* monoclinic Ba4PoI4 [C2/m, monoclinic], S-on-I substitution (SI) (5-fold site), 1/12 substitution: r2SCAN+SOC electronic density of states near the Fermi level (within about 0.4 eV) 0.441 states/eV per atom
* PtSnNb2S8, neutral Pt on the Nb site (PtNb) (site 2 of 2) in a sheet, 36 atoms/cell: r2SCAN+SOC electronic density of states near the Fermi level (within about 0.4 eV) 0.244 states/eV per atom
* MgLaNi2Si2 [C2/m], Zn substituting for Ni, 1 in 8: DFT-PBEsol electronic density of states near the Fermi level (within about 0.4 eV) 0.570 states/eV per atom
* cubic perovskite BaMoO3, Cs-on-Ba substitution (CsBa), 1/8 substitution: DFT-PBEsol electronic density of states near the Fermi level (within about 0.4 eV) 0.357 states/eV per atom
* rhombohedral Pd6AuIn8 [R-3, rhombohedral]: HISS electronic density of states near the Fermi level (within about 0.4 eV) 0.304 states/eV per atom
* trigonal SrCuTeO6 [P312, trigonal], neutral Sr interstitial (Sr_i), 27 atoms/cell: DFT-r2SCAN electronic density of states near the Fermi level (within about 0.4 eV) 0.128 states/eV per atom, largest atomic spin magnetic moment 0.988 μB
* triclinic Pb2Sn3HgTe6 [P-1, triclinic], neutral Sn vacancy (VSn) (site 1 of 2), 36 atoms/cell: DFT-PBEsol electronic density of states near the Fermi level (within about 0.4 eV) 0.356 states/eV per atom
* orthorhombic TiMn7In [Imm2, orthorhombic]: BEEF-vdW (remark: doubtful) electronic density of states near the Fermi level (within about 0.4 eV) 1.008 states/eV per atom, spin polarization near EF 9.10 %, largest atomic spin magnetic moment 2.896 μB